We ran ωB97M-V//ωB97X-D3(BJ) on dissociative electron attachment to gas-phase PI$_{2}$ yielding I⁻ and PI (remark: not checked against measurements) and found that its thermochemical threshold energy at 0 K is -0.95 eV.
We ran ωB97M-V//ωB97X-D3(BJ) on the gas-phase dissociative electron attachment e⁻ + Mo(NtBu)F2 → MoF2⁻ + NtBu (remark: not checked against measurements; a ground state's spin is unsure) and found that its thermochemical threshold energy at 0 K is 3.49 eV.
We ran B2GP-PLYP-D3(BJ)//ωB97X-D3(BJ) on the gas-phase dissociative ionization e⁻ + HfCpCl2 → HfCl2⁺ + Cp + 2 e⁻ (remark: not checked against measurements) and found that its thermochemical threshold energy at 0 K is 12.27 eV.
When the gas-phase dissociative electron attachment e⁻ + Ni(CO)3(PF3) → Ni(CO)3 + PF3⁻ is calculated with PBE0-D3(BJ)//ωB97X-D3(BJ) (remark: not checked against measurements), the thermochemical threshold energy at 0 K is 1.35 eV.